DFT results

crystal	space group	case	theory	electron affinity [eV]
hexagonal diamond (C)	-	(0001) face, 6.2 Å layer with hydrogen surface passivation	LDA	1.11
SiGe	Pmma	(001) surface, 11.0 Å film, hydrogen-capped	LDA	3.87
In2AsSb	Pmn21	(100) surface, 4.5 Å film	PBE+D4	3.66
LiAsSe2	Cc	(010) surface, 13.5 Å film	PBEsol	4.62